Formula; Space group; System; Functional; Remark; Result
ZrCl4 on AlN(0001) with 75% of top Al sites capped by NH2 and 25% by NH3; -; coverage 1.00 per nm², intact; rev-vdW-DF2//r2SCAN+rVV10; "not checked against measurements; the slab has an unscreened polarization field"; adsorption energy (negative if bound) -1.38 eV
adsorbed MoI4 on Si-terminated Mo5Si3(110); -; -; RPBE//rev-vdW-DF2; "the same calculation in rev-vdW-DF2 missed its lab check on binding energies; some starts fell apart, so it may be short-lived"; "harmonic free energy of adsorption at 10 Pa (200 °C) -0.22 eV; harmonic free energy of adsorption at 10 Pa (300 °C) 0.08 eV; harmonic free energy of adsorption at 10 Pa (400 °C) 0.37 eV"
amorphous multicomponent oxide with In, Ga and Zn cations in a mole ratio of 2:1:1; -; O atom (neighbours Zn at 1.96 Å (which has 4 O), In at 2.10 Å (6 O), In at 2.12 Å (5 O), In at 2.30 Å (6 O)), defect-free, quenched sample 4; LAK ΔSCF on r2SCAN geometries; "not checked against measurements; a learned potential made the glass"; core-level O 1s binding-energy shift (relative to its element's mean in the defect-free film) -0.29 eV
dissociation of adsorbed SiHBr into adsorbed SiBr and H on W(110); -; -; harmonic transition-state theory on rev-vdW-DF2; this method missed its lab check on barriers; "log10 of the forward rate constant in s⁻¹ (200 °C) 13.0; log10 of the forward rate constant in s⁻¹ (300 °C) 13.1; log10 of the forward rate constant in s⁻¹ (400 °C) 13.1; log10 of the backward rate constant in s⁻¹ (300 °C, per site at unit coverages) 9.0"
AlPt; P213; Pt–vacancy pair on the Al sublattice; PBEsol; the same calculation in r2SCAN missed its lab check on diffusion in compounds; effective formation energy (stoichiometric crystal at 300 °C) 3.09 eV
O at the coincidence interface of Ir(111) with Al-terminated α-Al2O3(0001); -; most stable interstitial site, one solute atom per 0.77 nm², matched at 3:1 surface cells, rotated by 30°, Al2O3 strained by -1.1% and -1.1%; r²SCAN; "not checked against measurements; an idealized interface, with no sites tried inside the Al2O3; the cell's two interfaces act on each other across the thin layer"; segregation energy from a substitutional site in bulk Ir (negative if bound) -1.75 eV
Cu(111) (clean surface); -; tris(dimethylamino)silane adsorbed, 0.88 nm² cell; r2SCAN+rVV10; -; "shortest distance from the molecule's N to the surface's Cu 2.28 Å; elongation of the molecule's most stretched Si-N bond on adsorption 3 %; net Bader charge of the adsorbed molecule 0.02 e"
α-quartz SiO2; P3221; F on O's site next to a vacancy of Si, charge -3, C1 symmetry, local vibrational mode: the only one found about its light atoms, mainly a stretch of Si-F, in a phonon gap; PBEsol at r2SCAN's lattice; "its lab check passed, but had no case like this; further local modes may be missing"; harmonic wavenumber 943 cm-1
gas-phase dissociation InMeBr⁻ → InBr⁻ + CH3; -; -; ωB97M-V//ωB97X-D3(BJ); not checked against measurements; dissociation energy at 0 K 2.27 eV
the gas-phase dissociative electron attachment e⁻ + SiF(OH)3 → SiF(OH)2 + OH⁻; -; -; CCSD(T)//ωB97X-D3(BJ); not checked against measurements; thermochemical threshold energy at 0 K 4.16 eV
amorphous Si3N4 with 4.3 NH2 and 4.3 NH per nm²; -; reaction N-H* + WF6 → N-WF5* + HF, 1.16 nm² cell; r2SCAN+rVV10; "this method missed its lab check on barriers; its edge-sharing tetrahedra may be unusually reactive; one patch of a glass that a learned potential made; the adsorbed molecule has a nearly broken bond; the saddle may be that of another motion; the slab has a lower form"; activation barrier (from the adsorbed state) 0.93 eV
the reaction Al(CH3)3I* + TaI4* → Al(CH3)2I* + Ta(CH3)I4* on Al-terminated Al3Ta(110); -; -; harmonic transition-state theory on r2SCAN+rVV10//rev-vdW-DF2; "the same calculation in rev-vdW-DF2 missed its lab check on barriers; only an estimate, as no saddle converged; further bonds break past the saddle"; "log10 of the forward rate constant in s⁻¹ (200 °C, per site at unit coverages) -1.7; log10 of the forward rate constant in s⁻¹ (300 °C, per site at unit coverages) 0.6; log10 of the forward rate constant in s⁻¹ (400 °C, per site at unit coverages) 2.3; log10 of the backward rate constant in s⁻¹ (300 °C, per site at unit coverages) 3.4"
Au single atom on a free-standing 1H-MoTe2 monolayer with a single O-for-Te substitution in the top Te layer; -; -; r2SCAN+rVV10; not checked against measurements; "barrier to pass through the sheet from where it lands (from above) 1.48 eV; barrier to pass through the sheet from where it lands (from below) 1.54 eV"
one bismuth atom on an unsupported, defect-free monolayer of 1T-TiS2; -; where it lands, in a periodic sheet of 48 atoms; r2SCAN+rVV10; -; work function (on the atom's side) 4.70 eV
SiH3 adsorbed on bare Ir(111); -; coverage 0.98 per nm², intact; vdW-DF2; "the same calculation in r2SCAN+rVV10 missed its lab check; at best metastable, as a reacted form is lower in r2SCAN+rVV10"; adsorption energy (negative if bound) -2.35 eV
adsorbed CH2CCHCCH on Ni–Si-terminated NiSi(010) (lattice constants ordered b < a < c); -; -; rev-vdW-DF2; this method missed its lab check; "adsorption energy (negative if bound) -4.48 eV; formation energy (against CH4(g) and H2(g)) 4.88 eV"
an isolated pair of neutral Cu and Nb atoms; -; lowest electronic state found, the interaction energy over the bare nuclei's repulsion; scalar-relativistic r2SCAN; not checked against measurements; "screening function (1.3 Å apart) 0.00208; screening function (1.4 Å apart) 0.00136; screening function (1.5 Å apart) 0.000877; screening function (1.6 Å apart) 0.000538; screening function (1.8 Å apart) 0.000130; screening function (2 Å apart) -0.000102"
the gas-phase reaction Si(CH3)3(NHSi(CH3)3) + cyclo[OSiH2OSiH2OSiH2] → Si(CH3)3(NHSiH2OSiH2OSiH2OSi(CH3)3); -; "second reactant: a molecular model of a siloxane ring of three Si; surface modeled: silica"; ωB97M-V//ωB97X-D3(BJ); -; "Eckart tunneling factor at the highest transition state (100 °C) 1; Eckart tunneling factor at the highest transition state (200 °C) 1; Eckart tunneling factor at the highest transition state (300 °C) 1; Eckart tunneling factor at the highest transition state (400 °C) 1"
gaseous Sn(NEtMe); -; name: (ethylmethylamido)tin; binary-encounter-Bethe (BEB) theory on Hartree-Fock orbitals with an ωB97M-V threshold; not checked against measurements; "peak total electron-impact ionization cross section 15.1 Å²; electron energy at the peak of the ionization cross section 64 eV"
Te on Mo's site in free-standing monolayer 2H-MoTe2; -; -; r2SCAN+rVV10 + spin-orbit coupling; "its spin or shape changed in this method; such values missed their lab check"; "transition level above valence band (+1/0) -0.04 eV; transition level below conduction band (+1/0) 1.08 eV; transition level relative to the vacuum level (+1/0) -4.99 eV; transition level above valence band (0/-1) 0.62 eV; transition level below conduction band (0/-1) 0.42 eV; transition level relative to the vacuum level (0/-1) -4.33 eV"
free-standing Hf0.5Zr0.5O2 slab (parent phase: polar orthorhombic Pca21, orientation: (001), cation layers: 6); -; polar axis c, Hf and Zr in alternate planes, in-plane lattice relaxed, with areas as cut, with 1 × (OH⁻ added on the positive face and H⁺ added on the negative face) per 26 Å² cell; PBEsol on r2SCAN+rVV10 geometries; "not checked against measurements; rough, as the bare film leaves this phase"; energy change from the bare film (per pair of charges put on the faces, taking up H2O, negative if favorable) 0.742 eV
gas-phase electron-impact dissociative ionization CH3CCl3 + e⁻ → Cl⁺ + CH3CCl2 + 2e⁻; -; parent molecule: 1,1,1-trichloroethane; ωB97M-V//ωB97X-D3(BJ); -; thermochemical threshold energy at 0 K 16.14 eV
Y-doped wurtzite Al0.75Sc0.25N with Y on 16.7% of cation sites; -; stress-free, one quasi-random Al28Sc12Y8N48 cell, single domain; r2SCAN+rVV10; not checked against measurements; "piezoelectric constant e33 2.54 C/m²; piezoelectric constant e31 -0.77 C/m²; piezoelectric constant e15 -0.31 C/m²; piezoelectric constant e31,f of a clamped film -2.45 C/m²"
the gas-phase reaction ZnMe(SiH3) → Zn(SiH3) + Me; -; -; r2SCAN-D4//PBE0-D3(BJ); the same calculation in ωB97M-V missed its lab check; bond dissociation enthalpy at 298 K 277.6 kJ/mol